DFT results

Task: estimate the PBE+D3(BJ) result for AgCuS2 [P21/c, #14] (+0.75% biaxial strain in the (001) plane).
Answer: density of electronic states g(E) within roughly 0.2 eV on either side of the Fermi level 0.393 states/eV per atom